First-principles data

formula  case  method  remark  smallest bonded Ta–N distance [Å]  largest bond length d(Ta–N) [Å]  r(Ta_surf–Co_ads) [Å]
TaN(100) (cubic, clean, distorted)  surface Ta atom (bonded to 5 N, and to Co of the adsorbate; 0.6 Å below the adsorbate-free surface's top heavy atom; one of 2 alike) beside intact adsorbed CoCp2, adsorbed at an areal density of 0.65/nm²  r2SCAN+rVV10  the thin slab distorts; the surface is metastable, as it has a lower form; partly dissociated, with a bond stretched by over 18%  2.16  2.30  2.51